compound & case & functional & remark & r(O-Si) [angstrom] & substrate–adsorbate bond distance d(O–C) [angstrom] \\
\hline
non-crystalline SiO$_2$ carrying 4.1 OH per nm² of surface & surface O atom (bonded to Si, and to C of the adsorbate; 2.3 Å below the adsorbate-free surface's top heavy atom) beside reacted C2H2 (inserted into a surface Si-O bond), coverage 0.69 per nm² & r2SCAN+rVV10 & one small patch, and a learned potential made the glass; the surface is metastable, as it has a lower form; other products may be lower & 1.64 & 1.36 \\